DFT results

According to r²SCAN+rVV10 shifted to the HSE06 gap, C<sub>14</sub>H<sub>32</sub>N<sub>2</sub>O<sub>8</sub>P<sub>2</sub> in P-1 has a principal refractive index at 589 nm (axis inclined 14° to c) of 1.58, an index of refraction at 589 nm along a principal axis tilted 36° from b of 1.66 and a refractive index at 589 nm for light polarized at 36° to a of 1.69. According to r²SCAN shifted to the HSE06 gap, Tl2Cu(SeO4)2·6H2O in P21/c has a principal refractive index at 589 nm (axis inclined 46° to c) of 1.63, a b-axis refractive index at 589 nm of 1.64 and a refractive index at 589 nm for light polarized at 32° to a of 1.65. In the lab, Tl2Cu(SeO4)2·6H2O (P21/c) shows a refractive index of 1.672 (monoclinic, single crystal, at 589 nm, greatest principal value). According to r²SCAN shifted to the HSE06 gap, K<sub>4</sub>GeO<sub>4</sub> in P2<sub>1</sub>/c has a refractive index at 589 nm for light polarized at 19° to a of 1.63, a b-axis refractive index at 589 nm of 1.63 and a principal refractive index at 589 nm (axis inclined 41° to c) of 1.64. According to r²SCAN shifted to the HSE06 gap, Ti<sub>2</sub>VSe<sub>4</sub> in Cm has a refractive index at 589 nm for light polarized at 48° to a of 3.42, an index of refraction at 589 nm along a principal axis tilted 23° from b of 3.82 and a principal refractive index at 589 nm (axis inclined 19° to c) of 4.08.